[HSE06] tetragonal PbTiO3 (space group P4mm), Ru(i) (remark: further charges may be stable): (+4/+3) transition level above the valence band = 0.60 eV, (+4/+3) transition level below the conduction band = 2.52 eV, (+3/+2) triple donor level above the valence band = 0.97 eV, (+3/+2) triple donor level below the conduction band = 2.15 eV, (+2/+1) double donor level above the valence band = 1.39 eV, (+2/+1) double donor level below the conduction band = 1.73 eV
[r2SCAN with HSE06 band edges] LiAuF4 (space group C2/c), F(i): emission bandwidth at 300 K for hole capture by a center of charge -1 = 0.56 eV
[r²SCAN] Heusler Rh2CuSn (space group Fm-3m), nickel dissolved at low concentration (remark: it replaces Cu): solution energy at the solubility limit = 0.01 eV, volume change = 0.0 Å³ per solute atom, impurity magnetic moment = 1.1 Bohr magnetons
[r²SCAN] Yb2Sn (space group P6_3/mmc), (0001) surface, terminated by half a plane of Yb over YbSn: mean tensile surface stress (τ11 + τ22)/2 = 0.3 N/m
[r²SCAN] CaAg2IrF8 (space group P2/m), (010) surface, terminated by half a plane of CaF2 over Ag: work function φ = 5.31 eV
[r2SCAN with HSE06 band edges] MgZn2S3 (space group Imm2), Mg(Zn), in the growth that favours it most: formation energy with the Fermi level at midgap = 0.08 eV
[r2SCAN+U] SrV(BO3)2 (space group P-1), (100) surface, terminated by half a plane of O over B, O, half a plane of O and SrV: energy separation of unfilled surface states below the conduction-band bottom = 0.21 eV, mean tensile surface stress (τ11 + τ22)/2 = 0.1 N/m
[HSE06] NiCr2Se4 (space group C2/m), (20-1) surface, terminated by Se over Cr, from the bulk band edges: electron affinity = 4.66 eV
[r2SCAN+U] Ba2NbWO6 (space group Fm-3m), (110) surface, terminated by half a plane of O over Ba2NbWO2: γ_surf = 1.48 J/m²
[r²SCAN] Sr4(CN2)N2 (space group Pnma), (001) surface, terminated by Sr over Sr and N: γ_surf = 0.56 J/m²
[r²SCAN] Sr3EuRhO6 (space group R-3c), (11-20) surface, terminated by 2 Sr over 2 O, from the bulk band edges: ionization energy = 2.93 eV
[HSE06] chalcopyrite BeGeAs2, (101) surface, terminated by half a plane of As over Be, from the bulk band edges: ionization energy = 4.87 eV